Computed values

| compound | space group | case | functional | remark | result |
|---|---|---|---|---|---|
| Ag2VF6 | P42/mnm | (001) surface, ending in Ag over 2 F | r2SCAN+U | - | perpendicular relaxation of the outermost silver atoms away from the slab's central plane -0.26 angstrom |
| stannite Cu2BeSnS4 | - | aluminum at the beryllium position (Al_Be) | HSE06 | further charges may be stable | E(+1/0) - E_VBM 1.13 eV; E_CBM - E(+1/0) 0.03 eV |
| Nb2SiTe4 | P21/c, No. 14 | hydrogen interstitial (H_i) | r2SCAN+rVV10 with HSE06 band edges | - | number of unpaired electrons per defect of charge +1 0.00; number of unpaired electrons per defect of charge 0 1 |
| RuPS (010) | P21/c, No. 14 | terminated by PS over 2 Ru, from the bulk band edges | HSE06 | - | ionisation energy 5.72 eV |
| La2Ti2SiO9 | C2/m, No. 12 | neodymium at the lanthanum position (Nd_La), 4i, frac. coords. 0.11 0 0.69, growth conditions minimizing the defect's E_form | r2SCAN with HSE06 band edges | - | E_form (E_F at midgap) 0.05 eV |
| AgCu2TaSe4 | P-42m | Ag vacancy, in the growth that favours it most | r2SCAN+rVV10 with HSE06 band edges | further charges may be stable | defect formation energy at the valence band maximum (q = -1) 1.30 eV |
| Ca2PtSnO6 | P21/c, No. 14 | hydrogen interstitial (H_i), under the most favorable growth conditions for the defect | r2SCAN with HSE06 band edges | - | defect formation energy at the valence band maximum (q = +1) -0.31 eV; defect formation energy at the valence band maximum (q = 0) 1.71 eV; defect formation energy at the valence band maximum (q = -1) 4.32 eV |
| LiGeBO4 | I-4 | self-trapped hole | r2SCAN | - | self-trapping energy 1.03 eV; height of the level above the top of the valence band 2.49 eV; structural distortion energy ΔE_dist 1.46 eV |
| 4H-SiC | P63mc, No. 186 | oxygen at the carbon position paired with a vacancy on the carbon sublattice (O_C–V_C) | HSE06 | - | E(+4/+2) - E_VBM 0.27 eV; E_CBM - E(+4/+2) 2.87 eV; E(+2/+1) - E_VBM 1.29 eV; E_CBM - E(+2/+1) 1.85 eV; E(+1/0) - E_VBM 1.69 eV; E_CBM - E(+1/0) 1.45 eV |
| PbIBr | Pnma, No. 62 | thallium at the lead position (Tl_Pb) | HSE06 | - | E(+1/-1) - E_VBM 0.55 eV; E_CBM - E(+1/-1) 2.71 eV |
| CsSmSiS4 | P212121, No. 19 | aluminum at the silicon position (Al_Si) | r2SCAN+rVV10 with HSE06 band edges | - | number of unpaired electrons per defect of charge +1 0.00; number of unpaired electrons per defect of charge 0 1; number of unpaired electrons per defect of charge -1 0.00 |
| Y6MnSi2S14 | P3 | (10-10) surface, ending in S over S and Y, from the bulk band edges | HSE06 | - | electron affinity (EA) 3.66 eV |
| FeSbS | P21/c | P on S's site, in the growth that favours it most | r2SCAN with HSE06 band edges | - | E_form (E_F at midgap) 0.20 eV |
| HfTiN (110) | Cmmm, No. 65 | terminated by Ti over N | r2SCAN | - | work function Φ 3.20 eV |
| enstatite (MgSiO3) | - | phosphorus at the silicon position (P_Si), Wyckoff position 8c at (0.05, 0.73, 0.66) | DD-RSH-CAM | - | E(+1/-1) - E_VBM 7.34 eV; E_CBM - E(+1/-1) 1.87 eV |
| RbNdW2O8 (001) | C2/c, No. 15 | terminated by O over O and O, from the bulk band edges | r2SCAN | 4f levels left out | electron affinity (EA) 3.23 eV |
| h-BN | - | iron at the boron position (Fe_B) | r2SCAN+rVV10 with HSE06 band edges | - | number of unpaired electrons per defect of charge 0 5; number of unpaired electrons per defect of charge -1 4; number of unpaired electrons per defect of charge -2 3 |
| BaSiF6 | R-3m | Al on Si's site | r2SCAN with HSE06 band edges | further charges may be stable | E(0/-1) - E_VBM 2.63 eV; E_CBM - E(0/-1) 7.53 eV |
| B3 BeSe | - | vacancy on the beryllium sublattice (V_Be) | r2SCAN with HSE06 band edges | further charges may be stable | number of unpaired electrons per defect of charge -1 1; number of unpaired electrons per defect of charge -2 0.00 |
| PdSeO4 | C2/c, No. 15 | excess electron self-trapped as a small polaron | r2SCAN | - | self-trapping energy 0.44 eV; energy level below the conduction band minimum 1.11 eV; structural distortion energy ΔE_dist 0.67 eV; hopping energy barrier E_hop 0.21 eV |
| Bi4Se3S3 | Pmc21, No. 26 | vacancy on the bismuth sublattice (V_Bi), Wyck. 2a, frac. coords. 0 0.09 0 | r2SCAN+rVV10 with HSE06 band edges | - | E(+3/+1) - E_VBM 0.44 eV; E_CBM - E(+3/+1) 1.24 eV; E(+1/-3) - E_VBM 0.79 eV; E_CBM - E(+1/-3) 0.89 eV |
| double perovskite Sr2NiUO6 (10-1) | - | terminated by a half-occupied layer of O over a half-occupied layer of O and O | r2SCAN+U | - | perpendicular relaxation of the outermost oxygen atoms away from the slab's central plane -0.29 angstrom |
| Be2Si2As3P | C2, No. 5 | vacancy on the phosphorus sublattice (V_P) | r2SCAN with HSE06 band edges | - | zero-phonon line energy E_ZPL for capture of a hole by the defect with charge 0 0.95 eV; relaxation energy E_rel (hole capture, initial charge 0) 0.14 eV; mean phonon energy E_ph for capture of a hole by the 0 charge state 33 meV; HR factor S, lower limit (h⁺ capture, charge state 0) 4.3; classical hole capture barrier from the configuration coordinate diagram (initial charge 0) 1.11 eV; emission peak energy for radiative hole capture in charge state 0 0.80 eV |
| CaBi2O4 | C2/c, No. 15 | - | r2SCAN | - | minimum Bi–O interatomic distance 2.04 angstrom; minimum Ca–O interatomic distance 2.30 angstrom |
| α-YSF | P4/nmm | - | r2SCAN with HSE06 band edges | - | p-type doping limit above the VBM 0.08 eV; n-type Fermi-level limit below the conduction band edge -1.28 eV |
| hcp Ho (0001) | - | terminated by Ho over Ho | r2SCAN | - | perpendicular relaxation of the outermost holmium atoms away from the slab's central plane -0.08 angstrom |
| sapphire (Al2O3) | - | copper interstitial (Cu_i) | HSE06 | - | E(+3/+2) - E_VBM 0.78 eV; E_CBM - E(+3/+2) 7.33 eV; E(+2/+1) - E_VBM 2.78 eV; E_CBM - E(+2/+1) 5.33 eV |
| SnS | Cmcm, No. 63 | neutral vacancy on the sulfur sublattice (V_S), sulfur-rich environment | r2SCAN+rVV10 | - | formation energy 1.95 eV |
| marcasite-type OsTe2 | - | nitrogen at the tellurium position (N_Te) | r2SCAN with HSE06 band edges | further charges may be stable | E(+1/0) - E_VBM 1.01 eV; E_CBM - E(+1/0) 0.11 eV |
| Rb2Li2SiO4 | P-1, No. 2 | excess electron self-trapped as a small polaron | r2SCAN | no self-trapped carrier was found | self-trapping energy 0.00 eV |
| AgNiSbS3 | P212121, No. 19 | nickel-on-antimony antisite defect (Ni_Sb), under the most favorable growth conditions for the defect | r2SCAN with HSE06 band edges | - | E_form (E_F at midgap) 1.17 eV |
| beta-Ga2O3 | C2/m | Ti on Ga's site next to interstitial H | r2SCAN | at or just beyond a band edge in HSE06 | E(+1/-1) - E_VBM 3.45 eV |